{"formula": "amorphous Si2N2O whose surface holds 1.7 NH2, 3.4 OH and 3.4 NH per nm², following adsorption of 6.8 HCl per nm²", "case": "simulation cell with a 1.18 nm² cross-section parallel to the surface", "xc": "r2SCAN+rVV10", "remark": "a rebuilt layer, which a real surface needn't reach; from a provisional projection; one patch of a glass that a learned potential made; the starting surface has a lower form", "ICOHP(H-N), mean for added H bonded to 1 N [eV]": -8.38, "ICOBI-derived mean bond order of H–N bonds formed by added H having 1 N in the first coordination shell": 0.78}